Simulation summary

We ran r²SCAN on Sc₅Mg₂Ni₂Pd (No. 127) and found that its volume is 20 Å³/atom.
We ran r²SCAN on CaY₂Sn₂ (No. 127) and found that its states at the Fermi level per eV per atom of its element (Y 4d) is 0.57, its states at the Fermi level per eV per atom of its element (Ca 3d) is 0.25, its states at the Fermi level per eV per atom of its element (Sn 5s) is 0.009 and its states at the Fermi level per eV per atom of its element (Sn 5p) is 0.17.
When Mg3Mo2O8(OH)2 (P21/c) is calculated with HSE06, the theoretical least direct gap is 5.65 eV and the theoretical band gap with spin-orbit coupling is 5.65 eV.
When FrAgMgS₂ (No. 67) is calculated with r2SCAN+rVV10, the energy above hull is 0.0 meV/atom, the density is 5.07 g/cm³ and the formation energy with spin-orbit coupling is -1.181 eV/atom.